Computed values

## gas-phase reaction Ru(CO)4(NMe3) → Ru(CO)3(NMe3) + CO
r2SCAN-D4//PBE0-D3(BJ) results
remark: this method missed its lab check
enthalpy of bond dissociation at 298 K: 131.9 kJ mol⁻¹

## gas-phase reaction Zr(NMe2)3(OH) → Zr(NMe2)3 + OH
CCSD(T)//PBE0-D3(BJ) results
remark: not checked against measurements
enthalpy of bond dissociation at 298 K: 528.6 kJ mol⁻¹

## gas-phase reaction ZrMeCl3 → ZrMeCl2 + Cl
ωB97M-V//PBE0-D3(BJ) in PySCF results
remark: not checked against measurements
enthalpy of bond dissociation at 298 K: 496.1 kJ mol⁻¹

## gas-phase reaction PMe2(NHtBu) → PMe2 + NHtBu
ωB97M-V//PBE0-D3(BJ) results
remark: not checked against measurements
enthalpy of bond dissociation at 298 K: 322.7 kJ mol⁻¹
ΔG (298 K, 1 bar): 265 kJ mol⁻¹
ΔG (500 K, 1 bar): 225 kJ mol⁻¹
ΔG (700 K, 1 bar): 185 kJ mol⁻¹

## the gas-phase reaction BH2(OH) → BH(OH) + H
ωB97M-V//PBE0-D3(BJ) results
remark: not checked against measurements
enthalpy of bond dissociation at 298 K: 438.4 kJ mol⁻¹
ΔG (298 K, 1 bar): 404 kJ mol⁻¹
ΔG (500 K, 1 bar): 380 kJ mol⁻¹
ΔG (700 K, 1 bar): 354 kJ mol⁻¹

## gas-phase reaction SbMe2(tBu) → SbMe2 + tBu
PBE0-D3(BJ) results
enthalpy of bond dissociation at 298 K: 200.6 kJ mol⁻¹
reaction entropy ΔSr (298 K, 1 bar): 196 J/(mol K)

## gas-phase reaction TeH(CF3) → TeH + CF3
ωB97M-V//PBE0-D3(BJ) results
remark: spin-orbit coupling is treated only roughly
enthalpy of bond dissociation at 298 K: 212.9 kJ mol⁻¹
ΔG (298 K, 1 bar): 170 kJ mol⁻¹
ΔG (500 K, 1 bar): 141 kJ mol⁻¹
ΔG (700 K, 1 bar): 113 kJ mol⁻¹

## gas-phase reaction GaMe2(OtBu) → GaMe2 + OtBu
ωB97M-V//PBE0-D3(BJ) results
remark: not checked against measurements
enthalpy of bond dissociation at 298 K: 399.4 kJ mol⁻¹
ΔG (298 K, 1 bar): 346 kJ mol⁻¹
ΔG (500 K, 1 bar): 307 kJ mol⁻¹
ΔG (700 K, 1 bar): 270 kJ mol⁻¹

## gas-phase reaction Mo(CO)5(N2) → Mo(CO)4(N2) + CO
r2SCAN-D4//PBE0-D3(BJ) results
remark: this method missed its lab check
enthalpy of bond dissociation at 298 K: 166.0 kJ mol⁻¹

## the gas-phase reaction Si(OMe)3(SH) → Si(OMe)3 + SH
CCSD(T)//PBE0-D3(BJ) results
remark: not checked against measurements
enthalpy of bond dissociation at 298 K: 405.2 kJ mol⁻¹

## gas-phase reaction SnF3Cl → SnF2Cl + F
CCSD(T)//PBE0-D3(BJ) results
enthalpy of bond dissociation at 298 K: 452.6 kJ mol⁻¹

## the gas-phase reaction GeCl3(OEt) → GeCl2(OEt) + Cl
r2SCAN-D4//PBE0-D3(BJ) results
enthalpy of bond dissociation at 298 K: 368.2 kJ mol⁻¹